amorphous SiO2 after drying, with 1.4 free OH/nm² and exposed, strained Si centers, C atom (in C3H7Cl2Si; bonded to 2 H, C and Si) of reacted Si(nPr)Cl3 (split into C3H7Cl2Si (on O) and Cl (on Si)), coverage 0.69 per nm² | r2SCAN ΔSCF on r2SCAN+rVV10 geometries (remark: not checked against measurements; one small patch, and a learned potential made the glass; the surface is metastable, as it has a lower form; other products may be lower) | core-level C 1s binding-energy shift (relative to C bonded to 2 H, C and Si in gaseous Si(nPr)Cl3): -0.50 eV | initial-state part of the C 1s shift (relative to C bonded to 2 H, C and Si in gaseous Si(nPr)Cl3): 0.12 eV | final-state (screening) part of the C 1s shift (relative to C bonded to 2 H, C and Si in gaseous Si(nPr)Cl3): -0.62 eV
zinc-blende boron monophosphide, tungsten substituting for boron (W_B) | G0W0@r2SCAN + r2SCAN relaxation energies (remark: spin-orbit coupling matters here, and is left out; less sure for a partly filled d or f shell; not converged with the cell's size; not checked against measurements) | transition level above valence band (0/-1): 1.69 eV